| Formula | Method | Remark | log10(k′/s⁻¹), with k′ the pseudo-first-order rate constant at 100 Pa co-reactant and 200 °C | log10(k′/s⁻¹), with k′ the pseudo-first-order rate constant at 100 Pa co-reactant and 300 °C | log10(k′/s⁻¹), with k′ the pseudo-first-order rate constant at 100 Pa co-reactant and 400 °C |
|---|---|---|---|---|---|
| the gas-phase reaction ZnMe2 + NH3 → ZnMe(NH2) + CH4 | transition-state theory on CCSD(T)//PBE0-D3(BJ) | not checked against measurements; the barrier from the reactants' complex may be much higher | -8.8 | -6.5 | -5.0 |
| gas-phase reaction CoCp(CO)2 + H2O → Co(OH)(CO)2 + CpH | transition-state theory on PBE0-D3(BJ) | not checked against measurements; the products need a change of spin; the barrier from the reactants' complex may be much higher | -14.6 | -11.6 | -9.5 |
| gas-phase reaction Sb(OiPr)3 + NH3 → Sb(NH2)(OiPr)2 + iPrOH | transition-state theory on CCSD(T)//PBE0-D3(BJ) | not checked against measurements; the barrier from the reactants' complex may be much higher | -5.0 | -3.7 | -2.8 |
| gas-phase reaction Ni(MeCp)2 + H2O → Ni(MeCp)(OH) + MeCpH | transition-state theory on ωB97M(2)//PBE0-D3(BJ) | not checked against measurements; far from the other functionals; the barrier from the reactants' complex may be much higher | -12.8 | -10.1 | -8.3 |
| gas-phase reaction Sb(OMe)3 + H2O → Sb(OH)(OMe)2 + MeOH | transition-state theory on ωB97M(2)//PBE0-D3(BJ) | not checked against measurements; the barrier from the reactants' complex may be much higher | -2.8 | -2.0 | -1.4 |
| gas-phase reaction ZrBr4 + H2S → ZrBr3(SH) + HBr | transition-state theory on ωB97M(2)//PBE0-D3(BJ) | not checked against measurements; the barrier from the reactants' complex may be much higher | -4.7 | -3.3 | -2.3 |
| gas-phase reaction Pt(MeCp)Me3 + H2O → Pt(MeCp)Me2(OH) + CH4 | transition-state theory on PBE0-D3(BJ) | not checked against measurements; the barrier from the reactants' complex may be much higher | -16.4 | -13.1 | -10.8 |
| the gas-phase reaction ZnCl2 + H2S → ZnCl(SH) + HCl | transition-state theory on ωB97M-V//PBE0-D3(BJ) | not checked against measurements; the barrier from the reactants' complex may be much higher | -0.4 | 0.4 | 0.9 |